DFT results

Sr2PdMoO6 (space group C2/m) / DFT-r2SCAN / mean atoms-in-molecules (AIM) basin volume for Sr 16.3 Å^3 / mean atoms-in-molecules (AIM) basin volume for Pd 16.4 Å^3 / mean atoms-in-molecules (AIM) basin volume for Mo 8.4 Å^3 / mean atoms-in-molecules (AIM) basin volume for O 13.1 Å^3
RaBAsO5 (space group No. 152) / r2SCAN shifted to the HSE06 gap / n(E ⊥ c) at 589 nm 1.71 / index of refraction for c-polarized light (589 nm) 1.73
SrCa2TeO6 (space group P21/c) / DFT-r2SCAN / bandgap pressure coefficient α_P 64.2 meV/GPa / calculated slope of E_g versus the natural logarithm of volume -6.86 eV / calculated slope of the minimum direct gap vs. ln(V/V_0) -8.12 eV / incompressibility K 107 GPa
Ba3Rh2Ga4 (space group C2/m) / DFT-r2SCAN / Fermi-level DOS projected onto Ba 5d orbitals (per eV per Ba atom) 0.55 / Fermi-level DOS projected onto Rh 4d orbitals (per eV per Rh atom) 0.52 / Fermi-level DOS projected onto Ga 4s orbitals (per eV per Ga atom) 0.055 / Fermi-level DOS projected onto Ga 4p orbitals (per eV per Ga atom) 0.59
Na6BaHg2 (space group P4/mmm) / DFT-r2SCAN / reflectance at 450 nm 80 % / reflectance at 550 nm 84 % / reflectance at 633 nm 88 % / reflectance at 650 nm 88 %
Ni3Cu4Ge2 (space group No. 189) / DFT-r2SCAN / interband ε_2 at 3 eV 10 / interband ε_2 at 5 eV 9.1
Ti2RhIrSb2 (space group No. 6) / DFT-r2SCAN / electron effective mass along the b axis 0.71 m_0 / effective mass m_n* for electrons 19° away from [101] 0.72 m_0 / effective mass m_n* for electrons 16° away from [10−1] 0.73 m_0
TlCuHfSe3 (space group Cmcm) / DFT-r2SCAN / EFG tensor eigenvalue V_zz for Hf 6.70 ×10²¹ V/m² / EFG asymmetry parameter η at the Hf site 0.64 / Hf quadrupolar coupling constant C_Q (absolute value) 546 MHz / highest nuclear quadrupole resonance frequency of hafnium 112 MHz
Fe3Ge2O8 (space group No. 14) / r2SCAN+U / effective electron mass at 2° to the c direction 15 m_0 / electron effective mass along the b axis 18 m_0 / m_e* (2° from a*) 49 m_0
ZrCu4Si2 (space group P42/mnm) / DFT-r2SCAN / first-neighbor distance r(Cu–Si) 2.35 Å / first-neighbor distance r(Zr–Si) 2.84 Å
Rb3K2OsO6 (space group No. 12) / DFT-HSE06 / maximum magnitude of the atomic-sphere moment μ(Os) 0.43 Bohr magnetons
HoPd2Si2 (space group No. 139) / DFT-r2SCAN / volume-normalized absorption cross section of a small nanosphere in water (400–700 nm) 27 μm²/μm³ / volume-normalized absorption cross section of a small nanosphere in water (700–1350 nm) 5.8 μm²/μm³